DFT results

Task: estimate the HSE06 result for Tl2Si2O7 in No. 12.
Answer: formation energy per atom -1.8 eV per atom

Task: estimate the r²SCAN result for AuTi3O in No. 221.
Answer: formation energy per atom -1.4 eV per atom

Q: What does r2SCAN+U give for In3FeO6 in No. 206?
A: The formation energy per atom is -1.8 eV per atom.

Q: What does r²SCAN give for AlScN2 in No. 166?
A: The formation energy per atom is -1.4 eV per atom.

Q: What does r²SCAN give for SnNbHTe in R3m?
A: The formation energy per atom is -0.2 eV per atom.

Q: What does r²SCAN give for L12 Pt3Pd?
A: The formation energy per atom is 0.0 eV per atom.

Q: What does r²SCAN give for ScRbH2O in No. 123?
A: The formation energy per atom is -1.4 eV per atom.

Q: What does r²SCAN give for Mo2VKO9 in No. 8?
A: The formation energy per atom is -2.2 eV per atom.